## CdZn2STeSe (C2)
r2SCAN results
volume: 25.4 Å³/atom

## Y2Ir2In (Immm), -3% biaxial strain in the (100) plane
HSE06 results
volume: 20.7 Å³/atom